Task: estimate the vdW-DF3-opt2 result for a 2D sheet of MoTaS4 (#51) (layer number N = 1) (remark: doubtful: it includes the strain energy of another functional's geometry).
Answer: energy of formation -1.05 eV per atom

Q: What does HSE06 give for Cu6Ba3Si2Ge (#12)?
A: The energy of formation is -0.29 eV per atom.

Task: estimate the PBEsol result for Hg2CdSnSe4 (#121).
Answer: energy of formation -0.26 eV per atom

Q: What does r²SCAN+D3(BJ)-ATM give for ZnInNO (Pca21)?
A: The energy of formation is -0.85 eV per atom.